tetragonal Ta4NbSi3 (I4/mcm, No. 140), (110) surface plane, sites: 2
functional: RPA, on RPBE's structures
CO adsorption energy E_ads calculated within the random-phase approximation (RPA): -2.61 eV

ErNiGe (Pnma), (010) surface
functional: RPA, on RPBE's structures
CO adsorption energy E_ads calculated within the random-phase approximation (RPA): -1.33 eV

rhombohedral Ti2Mo2C3 (R-3m, No. 166), (0001) surface plane, sites: 2
functional: RPA, on RPBE's structures
CO adsorption energy E_ads calculated within the random-phase approximation (RPA): -1.71 eV

monoclinic SmHfF7 (P21, No. 4), (001) surface plane, sites: 1
functional: the study of adsorption in the RPA (on RPBE's orbitals and r2SCAN's structures)
CO adsorption energy E_ads calculated within the random-phase approximation (RPA): -0.34 eV

tetragonal SrRuGe (P4/nmm, No. 129), (001) surface plane
functional: RPA, on RPBE's structures
CO adsorption energy E_ads calculated within the random-phase approximation (RPA): -0.22 eV

Rh2ZnGe (Fm-3m), (110) surface
functional: RPA, on RPBE's structures
CO adsorption energy E_ads calculated within the random-phase approximation (RPA): -1.33 eV

orthorhombic Ti3SiN (Cmcm, No. 63), (001) surface plane
functional: RPA, on RPBE's structures
CO adsorption energy E_ads calculated within the random-phase approximation (RPA): -1.96 eV

hexagonal Hf3Ni2Rh3B (P-62m, No. 189), (10-10) surface plane
functional: RPA, on RPBE's structures
CO adsorption energy E_ads calculated within the random-phase approximation (RPA): -1.21 eV

orthorhombic SrPd6Cu6 (Immm, No. 71), (011) surface plane
functional: RPA, on RPBE's structures
CO adsorption energy E_ads calculated within the random-phase approximation (RPA): -1.34 eV

ullmannite-type PdSbTe, (100) surface plane
functional: RPA, on RPBE's structures
CO adsorption energy E_ads calculated within the random-phase approximation (RPA): -0.17 eV

YHfSn (P4/nmm), (001) surface
functional: RPA, on RPBE's structures
CO adsorption energy E_ads calculated within the random-phase approximation (RPA): -0.54 eV

rhombohedral TiNb2C2 (R-3m, No. 166), (0001) surface plane, sites: 2
functional: RPA, on RPBE's structures
CO adsorption energy E_ads calculated within the random-phase approximation (RPA): -2.20 eV